Crystal & Symmetry & System & Functional & Remark & Result \\
\hline
lone Re adatom at a B-type step edge on the Re(0001) surface & - & - & transition-state theory on RPBE with r2SCAN+rVV10's prefactor & the same calculation in r2SCAN+rVV10 missed its lab check on barriers & per-path rate constant for adatom hopping on the terrace at 25 °C 8700 s⁻¹; per-path rate constant for adatom hopping on the terrace at 100 °C 440000 s⁻¹; per-path rate constant for adatom hopping on the terrace at 250 °C 3.8e+07 s⁻¹; per-path rate constant for adatom hopping on the terrace at 400 °C 4.4e+08 s⁻¹ \\
RhAl (rhodium aluminide) & Pm-3m, #221 & vacancy-assisted Ir migration, starting from Ir on Al's site and a vacancy of Al, whose lowest pair has Ir moved to Rh's site & RPBE on r2SCAN geometries & not checked against measurements; the host rearranges differently round the pair and the lone vacancy & impurity–vacancy binding energy (positive if attractive) 0.24 eV \\